First-principles data

Formula; Symmetry; System; Theory; Result
tetragonal Ba4Hf3O10; I4/mmm, no. 139; pressure: 8 GPa; r2SCAN; "lowest optical phonon at the zone centre (negative if imaginary) 52.16 cm⁻¹; mean electronic relative permittivity 4.253; long-wavelength refractive index (mean over directions) 2.062; birefringence (extraordinary less ordinary index) 0.014"
Ti3Mo2Pt; P4/mmm; at 2 GPa; HSE06; lowest optical phonon at the zone centre (negative if imaginary) 60.27 cm⁻¹
monoclinic ordered Mg1.5Zn0.5SiO4; Cm, no. 8; +1% [001] uniaxial strain; MACE-MPA-0 (machine-learned potential); lowest optical phonon at the zone centre (negative if imaginary) 70.91 cm⁻¹
tetragonal Cu4YZn2; I4/mmm, no. 139; +2.25% equibiaxial strain in (001), other strain components zero; HSE06; lowest optical phonon at the zone centre (negative if imaginary) 87.93 cm⁻¹
Li2ZnGeTe4; I-4; -; r2SCAN; lowest optical phonon at the zone centre (negative if imaginary) 45.62 cm⁻¹
monoclinic nitrogen (N); C2/c, no. 15; pressure: 4 GPa; rVV10; lowest optical phonon at the zone centre (negative if imaginary) 103.8 cm⁻¹
rhombohedral CuGaMgSr; R3m, no. 160; -; MACE-MPA-0 (machine-learned potential); lowest optical phonon at the zone centre (negative if imaginary) 67.69 cm⁻¹
orthorhombic Cd2PbSe3; Imm2, no. 44; cell parameters taken from PbCd2S3; PBEsol; "lowest optical phonon at the zone centre (negative if imaginary) -36.94 cm⁻¹; mean electronic relative permittivity 8.014; long-wavelength refractive index (mean over directions) 2.831"
AgBC4N4; P-43m; -2% uniaxial strain along [001]; r2SCAN; "lowest optical phonon at the zone centre (negative if imaginary) 36.01 cm⁻¹; mean electronic relative permittivity 2.438; long-wavelength refractive index (mean over directions) 1.562; birefringence (extraordinary less ordinary index) -0.012"
AlB2-type chromium diboride; -; +1.5% isotropic strain within the (11-20) plane; SOGGA; lowest optical phonon at the zone centre (negative if imaginary) 414.3 cm⁻¹
orthorhombic As4BGa2In; Pmm2, no. 25; -; MACE-MPA-0 (machine-learned potential); lowest optical phonon at the zone centre (negative if imaginary) 51.21 cm⁻¹
monoclinic O4Rb4Ru; C2/m, no. 12; +2.25% [100]/[010] shear strain; PBEsol; lowest optical phonon at the zone centre (negative if imaginary) 73.23 cm⁻¹